{"compound": "rhombohedral In2Ga2As3F3", "space_group": "#146", "method": "DFT (LDA)", "mass per unit volume [g/cm3]": 4.986, "mean nearest-neighbor separation [Å]": 2.267, "lattice parameter a [Å]": 6.446, "c [Å]": 18.07, "mean distance between the arsenic site and the 4 closest atoms [Å]": 2.613}
{"compound": "TiPtIr2Si4", "space_group": "Pm", "system": "at 10 GPa", "method": "DFT (LDA)", "volume [Å³/atom]": 13.9}
{"compound": "Pt5NiSi3", "space_group": "Amm2", "method": "DFT-PBEsol", "lattice parameter a [Å]": 3.485, "b [Å]": 11.26, "c [Å]": 6.396, "mass per unit volume [g/cm3]": 14.79, "mean nearest-neighbor separation [Å]": 2.390}
{"compound": "cubic K2CuBiI6", "space_group": "#225", "method": "DFT-PBE", "electron band mass [m_e]": 0.20}